Compound & Symmetry & Method & Formation energy [eV/atom] \\
\hline
PbSSe & Pmn2_1, no. 31 & DFT-HSE06 & -0.30 \\